Q: What does r²SCAN give for V_Ge-H_i in α-quartz germania (charge -1, C1 symmetry, atom: the defect's O, with 1 O and 1 Ge as neighbours)?
A: The largest eigenvalue of the on-site force-constant matrix (all other atoms held fixed) is 29.1 eV/Å², the middle eigenvalue of the on-site force-constant matrix with all other atoms held fixed is 18.5 eV/Å² and the on-site force constant along the softest direction (all other atoms fixed) is 1.66 eV/Å².

Q: What does r²SCAN give for Sb_Si-O_i in zincblende Si0.5Ge0.5 (space group No. 216) (an ordered alloy, charge -1, Cs symmetry, atom: the defect's O, with 2 Si as neighbours)?
A: The largest eigenvalue of the on-site force-constant matrix (all other atoms held fixed) is 20.0 eV/Å², the middle eigenvalue of the on-site force-constant matrix with all other atoms held fixed is 11.7 eV/Å² and the on-site force constant along the softest direction (all other atoms fixed) is 3.66 eV/Å².

Task: estimate the r²SCAN result for F_O-Si_In in bixbyite indium(III) oxide (space group No. 206) (charge +2, C1 symmetry, atom: the defect's Si, with 4 O as neighbours).
Answer: largest eigenvalue of the on-site force-constant matrix (all other atoms held fixed) 36.4 eV/Å², middle eigenvalue of the on-site force-constant matrix with all other atoms held fixed 34.4 eV/Å² and on-site force constant along the softest direction (all other atoms fixed) 26.4 eV/Å²

Task: estimate the r²SCAN result for Si_La-H_i in hexagonal lanthana (charge 0, Cs symmetry, atom: the defect's Si, with 4 O as neighbours).
Answer: largest eigenvalue of the on-site force-constant matrix (all other atoms held fixed) 44.3 eV/Å², middle eigenvalue of the on-site force-constant matrix with all other atoms held fixed 43.9 eV/Å² and on-site force constant along the softest direction (all other atoms fixed) 33.6 eV/Å²

Q: What does r²SCAN give for F_O-H_i in cubic scandia (charge -1, C1 symmetry, atom: the defect's F, with 4 Sc and 1 O as neighbours)?
A: The largest eigenvalue of the on-site force-constant matrix (all other atoms held fixed) is 9.09 eV/Å², the middle eigenvalue of the on-site force-constant matrix with all other atoms held fixed is 6.21 eV/Å² and the on-site force constant along the softest direction (all other atoms fixed) is 3.03 eV/Å².

Task: estimate the r²SCAN result for C_O-Si_Ga in beta-gallium(III) oxide (space group No. 12) (charge 0, at a 3-fold site of O and a 4-fold site of Ga, C1 symmetry, atom: the defect's C, with 1 Si and 2 Ga as neighbours).
Answer: largest eigenvalue of the on-site force-constant matrix (all other atoms held fixed) 35.6 eV/Å², middle eigenvalue of the on-site force-constant matrix with all other atoms held fixed 28.0 eV/Å² and on-site force constant along the softest direction (all other atoms fixed) 6.87 eV/Å²

Task: estimate the r²SCAN result for C_B-O_N in c-boron nitride (charge 0, C3v symmetry, atom: the defect's O, with 3 B as neighbours).
Answer: largest eigenvalue of the on-site force-constant matrix (all other atoms held fixed) 31.7 eV/Å², middle eigenvalue of the on-site force-constant matrix with all other atoms held fixed 31.5 eV/Å² and on-site force constant along the softest direction (all other atoms fixed) 22.5 eV/Å²

Q: What does r²SCAN give for C_O-N_O in monoclinic zirconium dioxide (space group No. 14) (charge +3, at a 3-fold site of O, C1 symmetry, atom: the defect's N, with 1 C and 3 Zr as neighbours)?
A: The largest eigenvalue of the on-site force-constant matrix (all other atoms held fixed) is 104.1 eV/Å², the middle eigenvalue of the on-site force-constant matrix with all other atoms held fixed is 7.36 eV/Å² and the on-site force constant along the softest direction (all other atoms fixed) is 6.23 eV/Å².

Task: estimate the r²SCAN result for Sc_Mg-H_i in periclase (magnesia) (charge 0, C3v symmetry, atom: the defect's H, with 1 Sc, 3 Mg and 4 O as neighbours).
Answer: largest eigenvalue of the on-site force-constant matrix (all other atoms held fixed) 13.9 eV/Å², middle eigenvalue of the on-site force-constant matrix with all other atoms held fixed 9.19 eV/Å², on-site force constant along the softest direction (all other atoms fixed) 9.17 eV/Å² and harmonic ZPE(H) − ZPE(D) 91 meV

Task: estimate the r²SCAN result for Bi on Ge's site next to interstitial F in diamond-cubic Ge (space group Fd-3m) (at the measured lattice, charge 0, C3v symmetry, atom: the defect's F, with 1 Ge as neighbours) (remark: the cell may be too small; may depend on the cell's size and k-points).
Answer: largest eigenvalue of the on-site force-constant matrix (all other atoms held fixed) 8.26 eV/Å², middle eigenvalue of the on-site force-constant matrix with all other atoms held fixed 3.80 eV/Å² and on-site force constant along the softest direction (all other atoms fixed) 3.79 eV/Å²

Task: estimate the r²SCAN result for Cl on S's site next to interstitial H in 2H-WS2 (space group P63/mmc) (2H polytype, at the measured lattice, charge 0, Cs symmetry, atom: the defect's H, with 1 W and 1 Cl as neighbours).
Answer: largest eigenvalue of the on-site force-constant matrix (all other atoms held fixed) 20.2 eV/Å², middle eigenvalue of the on-site force-constant matrix with all other atoms held fixed 2.21 eV/Å², on-site force constant along the softest direction (all other atoms fixed) 1.45 eV/Å² and harmonic ZPE(H) − ZPE(D) 67 meV

Task: estimate the r²SCAN result for O_C-Ti_Si in 4H-silicon carbide (space group No. 186) (4H polytype, charge -1, Cs symmetry, atom: the defect's O, with 2 Si and 1 Ti as neighbours).
Answer: largest eigenvalue of the on-site force-constant matrix (all other atoms held fixed) 34.2 eV/Å², middle eigenvalue of the on-site force-constant matrix with all other atoms held fixed 18.7 eV/Å² and on-site force constant along the softest direction (all other atoms fixed) 6.18 eV/Å²